First-principles data

r2SCAN predicts that ZrSnGe [Cmcm] has a crystal density of 7.20 g/cc, an E_hull (compound itself excluded from the hull) of 108 meV/atom, a cohesive energy per atom of 4.75 eV/atom and an electronic density of states at the Fermi level N(EF) of 0.42 per eV per atom.
r2SCAN+rVV10 predicts that AgNiPS4 [P1] has a crystal density of 4.07 g/cc, an E_hull (compound itself excluded from the hull) of 48 meV/atom, a cohesive energy per atom of 3.74 eV/atom and an electronic density of states at the Fermi level N(EF) of 0.07 per eV per atom.
r2SCAN predicts that ScGaHfO5 [P-1] has a crystal density of 6.17 g/cc, an E_hull (compound itself excluded from the hull) of 66 meV/atom and a cohesive energy per atom of 6.65 eV/atom.
r2SCAN gives Zr2AlNi2N5 [P-1] a crystal density of 6.40 g/cc, an E_hull (compound itself excluded from the hull) of 161 meV/atom and a cohesive energy per atom of 5.83 eV/atom.
r2SCAN gives AlPtIrMn2Si [P21/m] a crystal density of 10.39 g/cc, an E_hull (compound itself excluded from the hull) of 65 meV/atom, a cohesive energy per atom of 5.29 eV/atom and an electronic density of states at the Fermi level N(EF) of 0.22 per eV per atom.
r2SCAN predicts that Zn2Mg2SiN4 [Pbca] has a crystal density of 3.98 g/cc, an E_hull (compound itself excluded from the hull) of 126 meV/atom and a cohesive energy per atom of 4.03 eV/atom.
r2SCAN gives Nb2SrO6 [Amm2] a crystal density of 4.94 g/cc and a cohesive energy per atom of 6.60 eV/atom. Measurements on Nb2SrO6 (monoclinic, P21/c) find a density of 5.11 g/cm³ (298 K).
r2SCAN+rVV10 predicts that Ag3SbS4 [I-42m] has a crystal density of 5.00 g/cc, an E_hull (compound itself excluded from the hull) of 37 meV/atom and a cohesive energy per atom of 3.23 eV/atom.